| compound | space group | case | theory | remark | mean electron effective mass [electron masses] |
|---|---|---|---|---|---|
| YBi2S4I | C2/m, No. 12 | - | r2SCAN | doubtful: it relaxed to a cell whose proportions differ from the given one's by over 8% | 0.31 |
| C4H5N3O2 | P1, No. 1 | uniaxial strain ∥ [010]: +1% | LDA | doubtful | 2.85 |
| CaOF | C2/m | +1.2% biaxial strain in the (001) plane | r²SCAN+rVV10 | - | 1.28 |
| Ta2HgO6 | P42/mnm, No. 136 | - | HSE06 | - | 0.98 |
| HfAg3NaTe4 | P-43m, No. 215 | uniaxial strain ∥ [001]: +2.4% | r2SCAN | - | 1.18 |
| AgMg2Br5 | Cmcm, No. 63 | - | r2SCAN | - | 0.35 |
| LuInO3 | R3c | - | optB88-vdW | - | 0.32 |
| CS2 | P42/mnm, No. 136 | pressure: 2 GPa | rVV10 | - | 0.82 |
| ReLaNa2N4 | I-4, No. 82 | - | PBEsol | - | 0.83 |
| ZrHf3O8 | P-1, No. 2 | - | PBEsol | - | 0.87 |
| GaAgS2 | R3m, No. 160 | in the AgAlS2 lattice | HSE06 | - | 0.30 |
| C5H10N10O2 | P-1, No. 2 | - | r²SCAN+D3(BJ) | doubtful: the cell isn't fully relaxed | 6.22 |
| Y2C3N6 | C2/m | +2.4% biaxial strain in the (001) plane | PBEsol | - | 0.76 |
| C12H18Cd2Cl4N6Te2 | P-1, No. 2 | - | r²SCAN+D3(BJ) | doubtful | 4.98 |
| Sc2CdO4 | Fd-3m, No. 227 | pressure: 4 GPa | HSE06 | - | 0.39 |
| Sn2La2O7 | Fd-3m, No. 227 | uniaxial strain ∥ [001]: -1% | WC | - | 0.32 |